Within DD-r²SCAN, a defect pair of a N atom occupying an O lattice site and a N atom occupying an O lattice site in monoclinic hafnium oxide (first O site 3-coordinate by Hf, mean 2.08 Å, second O site 3-coordinate by Hf, mean 2.08 Å, spin-only moments 0 μB (charge 0) and 1 μB (charge -1), charge -1 in a higher-lying local minimum) (remark: it has rearranged away from the named sites; one charge is never the lowest (negative U); such values missed their lab check) is found to have a reorganisation energy λ for q = 0, starting at the q = -1 equilibrium geometry of 1.35 eV, a Huang–Rhys factor S for relaxation in charge state 0 from the geometry of charge state -1 of 47, an effective vibrational quantum ħΩ at charge 0 along the generalized coordinate Q between charge states 0 and -1 of 25 meV, a reorganisation energy λ for q = -1, starting at the q = 0 equilibrium geometry of 1.15 eV, a Huang–Rhys factor S for relaxation in charge state -1 from the geometry of charge state 0 of 39 and an effective vibrational quantum ħΩ at charge -1 along the generalized coordinate Q between charge states 0 and -1 of 24 meV.

La migration by the vacancy mechanism in Ta in Im-3m (on Ta's site, paired with a vacancy of Ta) was studied in r2SCAN (remark: this method missed its lab check on differences between solutes), where its Q with thermal equilibrium vacancies equals 3.27 eV and its E$_{a}$ for diffusion at constant c$_{v}$ equals 0.10 eV.

Within PBEsol ΔSCF on r²SCAN+rVV10 geometries, a Cl atom (bonded to Mo) of intact adsorbed MoCl5 on clean C54-TiSi$_{2}$(001) slab (adsorption density 0.64 nm⁻²) (remark: not checked against measurements; the thin slab distorts; the surface is metastable, as it has a lower form; at best metastable, as a reacted form is lower; a charge-transfer final state, so the main line may lie higher) is found to have a Cl 2p3/2 binding energy shift relative to Cl bonded to H in gas-phase HCl (work function of the adsorbate-free surface added) of -6.32 eV.

O_i in a-In-Zn-O (In:Zn = 1:1) (E$_{F}$ = E$_{CBM}$, μ = ½E(O$_{2}$)) was studied in DD-PBE0 (remark: a learned potential made the glass; not checked against measurements, and a related check on crystals missed), where its formation energy standard deviation among defect sites, charge 0 equals 0.13 eV.

Within RPBE, a defect pair of an O atom occupying a S lattice site and an O atom occupying a S lattice site in 2H-molybdenum disulfide (2H polytype, at the measured lattice, charge 0, D3h symmetry, local vibrational mode: the 3rd highest of 4, shared by the defect's O and O, 2-fold degenerate) (remark: may lie within the host's longitudinal optical band) is found to have an ω$_{harm}$ of 475 cm-1.

a shorted capacitor of tetragonal (P4mm) BaTiO3 (001) between Pt(001) electrodes (17 cation planes thick, ending in BaO, fcc Pt strained to fit the film, abrupt single-domain model, with Pb in place of all the outermost cations at its top interface, polarized toward the top interface) was studied in LDA on r²SCAN+rVV10 geometries (remark: the same calculation in HSE06 missed its lab check), where its φ$_{Bn}$ at the interface where P points from the electrode into the film equals 0.47 eV, its electron barrier Φ$_{e}$ at the interface with positive bound polarization charge equals 0.36 eV, its hole barrier height for polarization directed away from the interface equals 1.31 eV and its Φ$_{p}$ (P pointing toward the interface) equals 1.41 eV.

Within BEEF-vdW on rev-vdW-DF2 geometries, an ordered monolayer of the amine C8H19N (R-NH2 → RNH2*, R = octyl) on pristine (111) facet of Rh (remark: this kind of calculation missed its lab check) is found to have a packing density with the lowest energy per molecule among 4.02, 4.6 and 5.36 of 4.02 molecules/nm².

Hf diffusion along the Σ5 (210)[001] symmetric tilt grain boundary in fcc Cu was studied in PBEsol (remark: the same calculation in r2SCAN missed its lab check), where its solute segregation energy from the preferred site in bulk copper (negative for binding) equals -1.26 eV.